r2SCAN+rVV10 gives Ni5SnTe2 (space group I4/mmm, No. 139) a calculated E_gap of 0.00 eV.
r2SCAN gives a Cu3H2(01-18) slab (space group R-3c, No. 167) a surface energy per unit area of 0.02 J m⁻².
Boltzmann equation in r2SCAN+rVV10 predicts that Nb2Fe2SnTe (space group P-4m2, No. 115) (temperature: 300) has an average κ_lat (r2SCAN+vdW, 300 K) of 24.5 W m-1 K-1, a minimum over directions of the lattice thermal conductivity κ_l at 300 K from r2SCAN Boltzmann transport of 23.05 W m-1 K-1, a κ_ph anisotropy ratio (max/min, 300 K, r2SCAN-BTE) of 1.10, a ⟨Γ/ω⟩ (phonon BTE, r2SCAN, 300 K) of 0.51 % and an off-diagonal fraction κ_OD/κ_L at 300 K (BTE, r2SCAN) of 0.51 %.
r2SCAN with the coupling to phonons gives ZrNb2C3 (space group P63/mmc) a Sommerfeld coefficient γ (r2SCAN, SOC-corrected where applicable) of 6.49 mJ/(mol K²).
r2SCAN+rVV10 gives the (021) surface of Sr3Bi2O (space group Cmcm) (remark: perhaps lowered by a distortion) a surface energy per unit area of 0.69 J m⁻².
r2SCAN gives BeSiO3 (space group Cc) a D_calc of 2.68 g/cm^3, an E_hull (compound itself excluded from the hull) of 92 meV/atom and an atomization energy per atom of 6.32 eV per atom.
r2SCAN+rVV10 predicts that SrAlSiN3 (space group Cc, No. 9) has a mean atomic volume of 12.2 Å^3/atom.
r2SCAN predicts that Ti3Si2N6 (space group P-3m1, No. 164) has an optical transmission window width above the lowest-energy plasmon of 0.00 eV, a spectral bandwidth of optical hyperbolicity of 0.78 eV, a chroma C* of 25, a color coordinate L* of 42, a b* component in CIE L*a*b* color space of -14 and a lowest plasma energy ħω_p over all polarisations of 0.13 eV.